- Hf2Zr2CN3 (#164), (11-20) face, 6.3 Å film: DFT-PBEsol E_vac − EF 3.71 eV
- Ga2AlPAs2 (#119), Si_Al defect, 1 in 5: PBE+D3(BJ) (remark: doubtful: it includes the strain energy of another functional's geometry) ΔE_sub 1.72 eV
- wurtzite cadmium monoxide, (10-10) face, 9.4 Å film: PBE+D3(BJ) IP 5.59 eV
- Zn2HfSnO6 (R3): SevenNet-0 (machine-learned potential) C44 66.96 GPa, Voigt-Reuss-Hill Poisson ratio ν_VRH 0.325, speed of sound (longitudinal, polycrystalline) 5.986 km s⁻¹, transverse sound velocity vt of the polycrystalline aggregate 3.051 km s⁻¹, Debye temperature (elastic) 447.1 K
- LaMnAs (P4/nmm): SevenNet-0 (machine-learned potential) C44 14.12 GPa
- Si2N2O (disilicon dinitride oxide), (110)-oriented film, about 9 Å thick, with As for the outermost N: HSE06@PBE calculated bandgap 1.50 eV
- ordered W0.5Mo0.5Te2 (#31), free-standing 2D crystal, 1 layer: r2SCAN+D3(BJ) cleaving energy 0.41 J/m²
- W5Mo2 (#69): EAM (force field) atomic volume 15.8 Å3/atom
- ZrSSe (#156), free-standing 2D crystal, 2 layers: rev-vdW-DF2 calculated minimum direct band gap 1.177 eV
- CuAl2 (Cmmm), (010) surface, 5.8 Å film: PW91 density of states N(E) averaged over approximately EF ± 0.2 eV 0.359 states/eV per atom
- NaZnAs (P4/nmm), (100) surface, 10.3 Å film: HSE06@PBE EA 3.28 eV
- ordered TiBr1.5Cl2.5 (#1): vdW-DF-cx (remark: doubtful) direction-averaged hole mass mh (harmonic mean) 3.545 mₑ
- InYAl2N4 (P-42m), neutral Al-on-Y antisite, 32-atom cell: hybrid DFT (HSE06) calculated widest DOS gap near the Fermi level EF 2.372 eV, calculated energy gap between occupied and unoccupied states 2.372 eV
- CsSi (cesium monosilicide) (#63): AM05 calculated bandgap 0.00 eV
- NbWS4 (#187), Sb_S defect (next to 3 Nb), 25% Sb: TPSS density of states N(E) averaged over approximately EF ± 0.4 eV 0.225 states/eV per atom
- In3Ga2Al3P7N (#8): PET-OMat-S (machine-learned potential) highest Γ-point phonon frequency of the simulation cell 491.7 1/cm, ΔH_mix relative to In3Ga2Al3P8 (Cm) and In3Ga2Al3N8 (Cm) 81.69 meV per atom
- TaNb2N3 (#187), under +1.5% of biaxial strain in the (0001) plane: DFT-PBEsol cell length a 2.975 Å, c-axis length 8.543 Å
- reidite (zirconium(IV) silicate), V_Zr^{0} defect, 24-atom cell: hybrid DFT (HSE06) calculated widest DOS gap near the Fermi level EF 2.918 eV, M_tot per cell 2 μ_B, maximum atom-resolved spin moment 0.856 μ_B [expt.: undoped ZrSiO4 (amorphous): band gap = 6.0 eV]
- LuNi2B2C (lutetium nickel borocarbide) (#139), (100) face, 6.9 Å film: DFT-PBEsol (remark: doubtful: it includes the strain energy of another functional's geometry) surface energy σ 2.52 J/m²
- Bi3SbTe6, free-standing 2D crystal: PBE0@PBE EA 4.04 eV
- CeAs (Fm-3m), neutral Ce vacancy, 32-atom cell: HSEsol (remark: doubtful) M_tot per cell 14.26 μ_B
- GaAl3N4 (Pmn21), (100) surface, 7.8 Å film: DFT-PBEsol IP 5.76 eV
- SrCo2P2 (#139): DFT-PBE density of states N(E) averaged over approximately EF ± 0.4 eV 0.697 states/eV per atom, spin polarization near EF 15.68 %, maximum atom-resolved spin moment 0.318 μ_B
- SnMgO2 (#11): DFT-PBEsol cell length a 4.990 Å, cell parameter along the b axis 3.517 Å, c-axis length 7.475 Å
- Si6GeC2Sn3 (#8): rev-vdW-DF2 atomic volume 19.4 Å3/atom
- ordered WS1.5Se0.5 (#6), free-standing 2D crystal, 1 layer: PBE+D3(BJ) calculated minimum direct band gap 1.820 eV
- BaSrZr2O6 (#38): rigid-ion Morse (force field) (remark: doubtful) atomic volume 14.6 Å3/atom
- SnC (tin monocarbide) (#186), N_C defect (site 2 of 2), 25% N: DFT (r2SCAN) calculated energy gap between occupied and unoccupied states 0.000 eV
- CaSn3Se4 (#221): MACE-MPA-0+D3(BJ) (machine-learned potential) atomic volume 26.4 Å3/atom
- TaMoS4 (#164), Sb_S defect (site 1 of 4), 1 in 24: rev-vdW-DF2 (remark: doubtful: it includes the strain energy of another functional's geometry) ΔE_sub 2.59 eV
- InAlAsSb (#160): DFT-PBE atomic volume 29.6 Å3/atom
- ordered InP0.5As0.5 (#31): HSE06@PBE calculated bandgap 0.83 eV